{"compound": "SnPd2Li", "space_group": "Fm-3m", "system": "point defect Cu(Pd), substituted fraction x = 1/16", "method": "PET-OMat-S (machine-learned potential)", "energy of substitution [eV]": 1.02}
{"compound": "SnSi3", "space_group": "P-4m2", "system": "Al substituting for Sn, 1 in 8", "method": "PET-MAD-S 1.6 (machine-learned potential)", "energy of substitution [eV]": -0.07}
{"compound": "Al10MoTi", "space_group": "R-3", "system": "point defect Ge(Al) (next to 9 Al and 3 Ti), substituted fraction x = 1/40", "method": "r²SCAN", "energy of substitution [eV]": 0.40}
{"compound": "SnTiS4", "space_group": "P-3m1", "system": "point defect N(S) (next to 3 Ti), doped at 1 in 16, biaxially strained by -0.8% in the (0001) plane", "method": "PBE+D3(BJ)", "energy of substitution [eV]": 1.58}
{"compound": "AlLi", "space_group": "I41/amd", "system": "point defect Mg(Li), doped at 1 in 16, biaxially strained by -0.75% in the (001) plane", "method": "PET-OMat-S (machine-learned potential)", "energy of substitution [eV]": 0.84}
{"compound": "SnSi2CGe2", "space_group": "P3m1", "system": "N substituting for C, 1 in 4", "method": "PET-OMAD-S (machine-learned potential)", "energy of substitution [eV]": -0.82}
{"compound": "BiSbSeTe2", "space_group": "Cm", "system": "I substituting for Se (3-fold site), 1 in 6", "method": "PBE+D3(BJ)", "remark": "doubtful", "energy of substitution [eV]": -0.04}
{"compound": "Zn5S4Se", "space_group": "I-4", "system": "point defect Al(Zn) (next to 4 S), substituted fraction x = 1/15", "method": "vdW-DF-cx", "remark": "doubtful: it includes the strain energy of another functional's geometry", "energy of substitution [eV]": 1.13}
{"compound": "CdBa3F8", "space_group": "Pm", "system": "point defect Lu(Ba) (site 1 of 3), substituted fraction x = 1/6", "method": "GGA-PBEsol", "remark": "doubtful", "energy of substitution [eV]": 0.17}
{"compound": "GaIn3P4", "space_group": "Amm2", "system": "point defect Fe(Ga), substituted fraction x = 1/4", "method": "GGA-PBEsol", "energy of substitution [eV]": 1.83}
{"compound": "In6SbAs2P3", "space_group": "P31m", "system": "Sn substituting for In (next to 2 As, 1 P and 1 Sb), 1 in 18", "method": "WC", "remark": "doubtful: it includes the strain energy of another functional's geometry", "energy of substitution [eV]": 0.61}
{"compound": "AlGa3P4", "space_group": "Amm2", "system": "point defect Ge(P) (next to 4 Ga), substituted fraction x = 1/16", "method": "GGA-PBEsol", "energy of substitution [eV]": 1.58}